Compound; Space group; Case; Functional; Result; experiment
Ba4ZrSnO8; Cmmm; -; DFT (r2SCAN); "density 6.314 g/cm³; mean distance to the nearest neighbour 2.245 Å; lattice constant a 5.895 Å; lattice constant b 13.43 Å; lattice constant c 5.893 Å; mean distance from Zr to its 6 nearest neighbours 2.099 Å"; -
NaLaAuP; F-43m; -; DFT (r2SCAN); "density 6.989 g/cm³; mean distance to the nearest neighbour 3.110 Å; lattice constant a 7.182 Å; mean distance from the P site to its 8 nearest neighbours 3.110 Å"; -
Rb2InBr5; P4/mmm; -; hybrid DFT (HSE06); "density 3.524 g/cm³; mean distance to the nearest neighbour 2.957 Å; lattice constant a 7.697 Å; lattice constant c 5.450 Å; mean distance from Rb to its 10 nearest neighbours 3.851 Å"; -
NaGaBr3; C2/m; -; DFT (r2SCAN); "density 3.231 g/cm³; mean distance to the nearest neighbour 2.504 Å; lattice constant a 12.98 Å; lattice constant b 7.608 Å; lattice constant c 7.363 Å; β of the conventional cell 109.9 °"; -
SnGe2SiTe8; P-4; -; DFT (PBEsol); "density 5.439 g/cm³; mean distance to the nearest neighbour 2.581 Å; lattice constant a 6.059 Å; lattice constant c 10.92 Å; mean distance from the Te site to its 2 nearest neighbours 2.627 Å"; -
Sc2HfO4; Cmmm; -; DFT (r2SCAN); "density 6.353 g/cm³; mean distance to the nearest neighbour 2.149 Å; lattice constant a 6.261 Å; lattice constant b 8.791 Å; lattice constant c 3.157 Å; mean distance from the O site to its first shell of neighbours 2.186 Å"; -
Ca2LaTaO6; C2/m; -; hybrid DFT (HSE06); "density 5.773 g/cm³; mean distance to the nearest neighbour 2.099 Å; lattice constant a 9.956 Å; lattice constant b 5.907 Å; lattice constant c 5.784 Å; β of the conventional cell 123.0 °"; -
TaNbTiN3; Amm2; -; DFT (PBEsol); "density 9.789 g/cm³; mean distance to the nearest neighbour 2.178 Å; lattice constant a 2.804 Å; lattice constant b 2.911 Å; lattice constant c 15.12 Å; mean distance from the Ti site to its 6 nearest neighbours 2.176 Å"; -
Cu2HgPbSe2Te2; Fmm2; -; DFT (r2SCAN); "density 6.954 g/cm³; mean distance to the nearest neighbour 2.543 Å; lattice constant a 8.602 Å; lattice constant b 8.661 Å; lattice constant c 12.15 Å; mean distance from the Pb site to its 4 nearest neighbours 2.834 Å"; -
InAlGa2Sb3As; Pm; -; DFT (r2SCAN); "density 5.162 g/cm³; mean distance to the nearest neighbour 2.620 Å; lattice constant a 7.525 Å; lattice constant b 4.345 Å; lattice constant c 7.525 Å; β of the conventional cell 109.4 °"; -
ZrPtO4; I41md; -; DFT (r2SCAN); "density 8.122 g/cm³; mean distance to the nearest neighbour 2.011 Å; lattice constant a 6.697 Å; lattice constant c 6.388 Å; mean distance from the Zr site to its 6 nearest neighbours 2.083 Å"; -
CsScTe2; Ama2; -; DFT (PBEsol); "density 3.786 g/cm³; mean distance to the nearest neighbour 3.029 Å; lattice constant a 6.979 Å; lattice constant b 14.17 Å; lattice constant c 7.682 Å; mean distance from the Sc site to its 4 nearest neighbours 2.762 Å"; -
Sc4YAlN6; Amm2; -; hybrid DFT (HSE06); "density 4.575 g/cm³; mean distance to the nearest neighbour 2.143 Å; lattice constant a 4.545 Å; lattice constant b 4.540 Å; lattice constant c 13.36 Å; mean distance from the Y site to its 6 nearest neighbours 2.301 Å"; -
CrAg5; Cmmm; -; DFT (r2SCAN); "density 9.538 g/cm³; mean distance to the nearest neighbour 2.874 Å; lattice constant a 4.131 Å; lattice constant b 12.28 Å; lattice constant c 4.058 Å; mean distance from the Ag site to its 12 nearest neighbours 2.896 Å"; -
PbSiS2Se2; C2; -; DFT (r2SCAN); "density 4.419 g/cm³; mean distance to the nearest neighbour 2.245 Å; lattice constant a 8.362 Å; lattice constant b 9.689 Å; lattice constant c 5.845 Å; β of the conventional cell 133.5 °"; -
ScRhCu4; F-43m; -; DFT (r2SCAN); "density 8.435 g/cm³; mean distance to the nearest neighbour 2.542 Å; lattice constant a 6.816 Å; mean distance from the Sc site to its 16 nearest neighbours 2.858 Å"; -
CdZnTe2; Cm; -; hybrid DFT (HSE06); "density 5.612 g/cm³; mean distance to the nearest neighbour 2.707 Å; lattice constant a 14.87 Å; lattice constant b 4.480 Å; lattice constant c 7.805 Å; β of the conventional cell 99.81 °"; -
La2Mn4Al3GaC2; I4mm; -; DFT (r2SCAN); "density 5.700 g/cm³; mean distance to the nearest neighbour 2.370 Å; lattice constant a 5.825 Å; lattice constant c 11.54 Å; mean distance from Al to its 4 nearest neighbours 2.580 Å; mean distance from Ga to its 4 nearest neighbours 2.576 Å"; -
ZrS2; P21/c; -; DFT (r2SCAN); "density 4.151 g/cm³; mean distance to the nearest neighbour 2.547 Å; lattice constant a 6.163 Å; lattice constant b 6.409 Å; lattice constant c 6.386 Å; β of the conventional cell 99.74 °"; ZrS2 (hexagonal, P-3m1): density 3.87 g/cm³
PS2; P2_1; -; r2SCAN+D3(BJ); "density 2.365 g/cm³; mean distance to the nearest neighbour 2.110 Å; lattice constant a 7.249 Å; lattice constant b 9.957 Å; lattice constant c 7.689 Å; β of the conventional cell 105.8 °"; -
luzonite-type InGa3P4; P-43m; -; DFT (r2SCAN); "density 4.312 g/cm³; mean distance to the nearest neighbour 2.396 Å; lattice constant a 5.566 Å; mean distance from In to its 4 nearest neighbours 2.509 Å; mean distance from Ga to its 4 nearest neighbours 2.379 Å"; -
MgO2; Pa-3; -1% biaxial strain in the (001) plane; DFT (r2SCAN); "density 3.357 g/cm³; mean distance to the nearest neighbour 1.677 Å; shortest distance from Mg to its first shell of neighbours 2.060 Å; longest distance from Mg to its first shell of neighbours 2.083 Å; strain normal to the (001) plane 0.607 %"; unstrained MgO2 (Pa-3): density 3.3 g/cm³
LaInSe2; Pmn2_1; -; hybrid DFT (HSE06); "density 6.357 g/cm³; mean distance to the nearest neighbour 2.852 Å; lattice constant a 4.417 Å; lattice constant b 8.028 Å; lattice constant c 6.065 Å; mean distance from the In site to its first shell of neighbours 2.640 Å"; -
InGe; Fd-3m; -; DFT (r2SCAN); "density 6.893 g/cm³; mean distance to the nearest neighbour 3.084 Å; lattice constant a 7.122 Å; mean distance from the Ge site to its 8 nearest neighbours 3.084 Å"; -